optB88-vdW//rev-vdW-DF2 gives the CH₃CH(CH₃)CH₃* → CH₃CH(CH₂)CH₃* + H* step on the (101) face of Al/Cu-terminated θ-CuAl₂ (remark: the same calculation in rev-vdW-DF2 missed its lab check) an activation barrier from the adsorbed reactant of 1.69 eV and an energy of the transition state relative to the gas-phase reactant of 1.27 eV.

optB88-vdW//rev-vdW-DF2 gives the reaction Ni(CH2CHCH2)(Cp)* → Ni(cyclo[CCHCHCHCH])(CH2CHCH2)* + H* on Ni-terminated δ-Ni2Si(100) (axes b < a < c) precovered with 7.6 H per nm² (1.05 nm² cell) (remark: the same calculation in rev-vdW-DF2 missed its lab check on clean surfaces' barriers; the layer rearranges into a higher form than its reference, and a lower one may exist; an adsorbate's ring lies on the surface, and has nearly left its metal; DFT didn't follow the whole path) an activation barrier from the adsorbed reactant of 1.31 eV.

r2SCAN+rVV10//rev-vdW-DF2 gives the elementary step Al(CH₃)₂Cl* → Al(CH₃)Cl* + CH₃* on Al₃Sc(111) (Al/Sc termination) precovered with 4.3 N(CH₃)₂ per nm² (1.16 nm² cell) (remark: the same calculation in rev-vdW-DF2 missed its lab check on clean surfaces' barriers; the surface itself rearranges; the layer rearranges into a higher form than its reference, and a lower one may exist; an adsorbed state may be short-lived; the saddle has no imaginary mode on a rigid slab) an activation barrier from the adsorbed reactant of 2.10 eV.

r2SCAN+rVV10//rev-vdW-DF2 gives the reaction CoCp2* → Co(Cp)* + (Cp)* on Co/Si-terminated CoSi(100) precovered with 5.1 CH3 per nm² (1.56 nm² cell) (remark: the same calculation in rev-vdW-DF2 missed its lab check on clean surfaces' barriers; the energy of spin polarization is rev-vdW-DF2's; a lower path may have been missed; DFT didn't follow the whole path; the slab's lower magnetic state isn't used; may be off by tenths of an eV, from the treatment of spin) an activation barrier from the adsorbed reactant of 2.10 eV.

optB88-vdW//rev-vdW-DF2 gives the reaction Ni(dmap)2* → Ni(CH3N(CH3)CH2C(CH3)O)(dmap)* + H* on Ni/Si-terminated NiSi(111) precovered with 2.6 H per nm² (1.54 nm² cell, dmap: 1-dimethylamino-2-propoxide) (remark: the same calculation in rev-vdW-DF2 missed its lab check on clean surfaces' barriers; the layer rearranges into a higher form than its reference, and a lower one may exist) an activation barrier from the adsorbed reactant of 1.84 eV and an energy of the transition state relative to the gas-phase reactant of -2.30 eV.

r2SCAN+rVV10//rev-vdW-DF2 predicts that *Ni(CO)₃ → *Ni(CO)₂ + *CO on the Al-terminated (10-11) facet of Ni₂Al₃ (remark: the same calculation in rev-vdW-DF2 missed its lab check; a bond is so stretched that an adsorbate may be little more than its pieces) has an activation barrier from the adsorbed reactant of 0.33 eV.

rev-vdW-DF2 predicts that the bond scission step CH₃CN* → CH₂CN* + H* on the Al/Co-terminated (110) facet of CoAl decorated with Al adatoms at 14.3 nm⁻² (0.91 nm² cell) (remark: this method missed its lab check on clean surfaces' barriers) has an activation barrier from the adsorbed reactant of 0.97 eV, a reverse activation barrier from the separately adsorbed products of 1.29 eV, an energy of the transition state relative to the gas-phase reactant of -0.42 eV and an energy of the transition state less that on the clean surface, both relative to the gas of 0.34 eV.

optB88-vdW//rev-vdW-DF2 gives *CH₃CH₂I → *C₂H₅ + *I on Mo(110) predosed with iodine to 5.3 atoms nm⁻² (1.12 nm² cell) (remark: the same calculation in rev-vdW-DF2 missed its lab check on clean surfaces' barriers) an activation barrier from the adsorbed reactant of 0.62 eV and an energy of the transition state less that on the clean surface, both relative to the gas of 0.99 eV.

r2SCAN+rVV10//rev-vdW-DF2 gives the surface reaction AlI₃_ad → AlI₂_ad + I_ad on Al-terminated Al₃Ti(110) in the presence of 8.6 coadsorbed Br per nm² (1.4 nm² cell) (remark: the same calculation in rev-vdW-DF2 missed its lab check on clean surfaces' barriers; the surface itself rearranges; the layer rearranges into a lower form than its reference; an adsorbed state may be short-lived; it may split as it lands; the layer has a lower arrangement that the search missed; counts from the reactant's rearranged layer; the top may be too high, as its layer is in a higher form than the reactant's; may include a further rebuilding of the surface) an activation barrier from the adsorbed reactant of 1.52 eV.

rev-vdW-DF2 gives scission of surface-bound Pt(CH₃)(CO)₂ into surface-bound Pt(CH₃)(CO) and CO on Pt(111) (remark: this method missed its lab check; a ligand is bound by another atom than usual) an activation barrier from the adsorbed reactant of 0.12 eV.

rev-vdW-DF2 gives the reaction Ru(tmm)(CO)3* → Ru(CO)3* + tmm* on Al-terminated RuAl(100) precovered with 16.1 H per nm² (1.61 nm² cell, tmm: trimethylenemethane) (remark: this method missed its lab check on clean surfaces' barriers; DFT didn't follow the whole path) an activation barrier from the adsorbed reactant of 0.06 eV and an energy of the transition state relative to the gas-phase reactant of -2.15 eV.

RPBE//rev-vdW-DF2 predicts that the reaction Ru(hfac)2(CO)2* → Ru(CF3C(O)CC(CF3)O)(hfac)(CO)2* + H* on Ru(0001) precovered with 15.7 Zn per nm² (1.59 nm² cell, hfac: hexafluoroacetylacetonate) (remark: the barrier may be too high, as the path starts above the reactants' lowest state; the reactant is unbound in this method, so this means little) has an activation barrier from the adsorbed reactant of 4.57 eV.

rev-vdW-DF2 gives *CHNH → *CH + *NH on the Al-terminated (100) facet of NiAl (remark: this method missed its lab check) an activation barrier from the adsorbed reactant of 1.14 eV.

r2SCAN+rVV10//rev-vdW-DF2 predicts that ZrF₂* → ZrF* + F* on the Al-terminated D0₂₃ ZrAl₃(110) surface (remark: the same calculation in rev-vdW-DF2 missed its lab check; the saddle has no imaginary mode on a rigid slab) has an activation barrier from the adsorbed reactant of 1.05 eV.

RPBE//rev-vdW-DF2 predicts that the reaction SiH2Cl2* → SiHCl2* + H* on Si-terminated TaSi2(10-12) precovered with 7.9 CH3O per nm² (1.53 nm² cell) (remark: the surface itself rearranges; the layer rearranges into a lower form than its reference; an adsorbed state may be short-lived; it may split as it lands; the layer has a lower arrangement that the search missed; counts from the reactant's rearranged layer; the top may be too high, as its layer is in a higher form than the reactant's; the search may have missed a lower arrangement of the layer; may include a further rebuilding of the surface; the barrier may be too low, as DFT didn't follow the whole path; the reactant is unbound in this method, so this means little) has an activation barrier from the adsorbed reactant of 2.10 eV.

r2SCAN+rVV10//rev-vdW-DF2 predicts that Rh(acac)3* → Rh(CH₃C(O)CHC(CH₂)O)(acac)2* + H* on CO-modified Rh(211) (CO coverage 5.6 nm⁻²) (1.78 nm² cell, acac: acetylacetonate) (remark: the same calculation in rev-vdW-DF2 missed its lab check on clean surfaces' barriers; the slab's lower magnetic state isn't used) has an activation barrier from the adsorbed reactant of 0.46 eV and an energy of the transition state less that on the clean surface, both relative to the gas of 0.44 eV.

r2SCAN+rVV10//rev-vdW-DF2 predicts that the conversion of adsorbed HCOOH to adsorbed CHOH plus adsorbed oxygen on Ir(211) covered beforehand by 1.6 hfac per nm² (1.82 nm² cell, hfac: hexafluoroacetylacetonate) (remark: the same calculation in rev-vdW-DF2 missed its lab check on clean surfaces' barriers) has an activation barrier from the adsorbed reactant of 1.01 eV and a reverse activation barrier from the separately adsorbed products of 1.11 eV.

optB88-vdW//rev-vdW-DF2 predicts that the reaction Ni(Cp)* → Ni(cyclo[CCHCHCHCH])* + H* on Si-terminated NiSi2(111) precovered with 15.6 Ni per nm² (1.15 nm² cell) (remark: the same calculation in rev-vdW-DF2 missed its lab check on clean surfaces' barriers) has an activation barrier from the adsorbed reactant of 1.04 eV and a reverse activation barrier from the separately adsorbed products of 0.17 eV.

optB88-vdW//rev-vdW-DF2 gives hydrogen transfer from adsorbed Ta(CH₃O)₂(NH₃) to the N-terminated ε-TaN(10-11) surface to form adsorbed Ta(CH₃O)₂(NH₂) (remark: the same calculation in rev-vdW-DF2 missed its lab check) an activation barrier from the adsorbed reactant of 0.68 eV.

rev-vdW-DF2 predicts that SiH₃N(CH₃)₂(a) → SiH₂N(CH₃)₂(a) + H(a) on CoSi₂(110)-Co/Si (remark: this method missed its lab check; an adsorbed state has a lower form, perhaps behind a barrier; it probably has a faster way to split; DFT didn't follow the whole path) has an activation barrier from the adsorbed reactant of 0.11 eV.

rev-vdW-DF2 gives the reaction HfNF3* → HfF3* + N* on Hf/N-terminated HfN(100) (remark: this method missed its lab check; the saddle has no imaginary mode on a rigid slab) an activation barrier from the adsorbed reactant of 3.15 eV.

optB88-vdW//rev-vdW-DF2 predicts that the reaction ZrCp2Cl* → ZrCp2* + Cl* on Si-terminated ZrSi2(021) (axes c < a < b) (remark: the same calculation in rev-vdW-DF2 missed its lab check) has an activation barrier from the adsorbed reactant of 0.73 eV.

r2SCAN+rVV10//rev-vdW-DF2 gives N(CH₃)₂* → CH₃NCH₂* + H* on Al-terminated Al₃Ta(110) with 17.2 Al/nm² preadsorbed (1.4 nm² cell) (remark: the same calculation in rev-vdW-DF2 missed its lab check on clean surfaces' barriers; the barrier may be too high, as the path starts above the reactants' lowest state; the saddle has no imaginary mode on a rigid slab) an activation barrier from the adsorbed reactant of 2.01 eV and an energy of the transition state less that on the clean surface, both relative to the gas of 0.42 eV.

rev-vdW-DF2 gives the reaction Al(C2H5)2(hfac)* → Al(C2H5)(hfac)* + C2H5* on Al/Cu-terminated η2-CuAl(001) (axes b < c < a) (hfac: hexafluoroacetylacetonate) (remark: this method missed its lab check) an activation barrier from the adsorbed reactant of 0.53 eV and an energy of the transition state relative to the gas-phase reactant of -2.34 eV.

RPBE//rev-vdW-DF2 gives the reaction Si2Cl6* → 2 SiCl3* on Si-terminated tetragonal MoSi2(112) precovered with 3.0 (Cp) per nm² (1.65 nm² cell) (remark: the surface itself rearranges; the layer rearranges into a higher form than its reference, and a lower one may exist; the search may have missed a lower arrangement of the layer; DFT didn't follow the whole path; further bonds break past the saddle; the reactant is unbound in this method, so this means little) an activation barrier from the adsorbed reactant of 3.58 eV.

rev-vdW-DF2 gives the dissociation of SiH₃N(C(CH₃)(NCH(CH₃)₂))(CH(CH₃)₂)* into iPr-amd* and SiH₃* on the Co(0001) surface (iPr-amd: N,N'-diisopropylacetamidinate) (remark: this method missed its lab check; a lower, chelated state may have been missed; the path may rise further; it probably has a faster way to split; only an estimate, as no saddle converged; further bonds break past the saddle) an activation barrier from the adsorbed reactant of 0.31 eV.

rev-vdW-DF2 predicts that the reaction CN* → C* + N* on Ru/Si-terminated CsCl-type RuSi(110) precovered with 14.4 Si per nm² (0.97 nm² cell) (remark: this method missed its lab check on clean surfaces' barriers; the surface itself rearranges; an adsorbed state may be short-lived; only an estimate, as no saddle converged) has an activation barrier from the adsorbed reactant of 1.41 eV.

RPBE//rev-vdW-DF2 predicts that the reaction Ti(N(CH3)2)4* → Ti(N(CH3)2)3* + N(CH3)2* on Si/Ti-terminated Ti5Si3(0001) (remark: the program warned about an electronic state) has an activation barrier from the adsorbed reactant of 0.97 eV and an energy of the transition state relative to the gas-phase reactant of 0.46 eV.

rev-vdW-DF2 gives the dissociation of adsorbed CH₃CHCH₂ into adsorbed CH₃CHCH and H on Si/Ti-terminated C54 TiSi₂(131) (a < b < c setting) (remark: this method missed its lab check) an activation barrier from the adsorbed reactant of 0.83 eV and an energy of the transition state relative to the gas-phase reactant of -0.46 eV.